Calculated properties

cubic Cs2NaRhF6 (Fm-3m, #225) was studied in WC, where its volume equals 16.1 Å3/atom.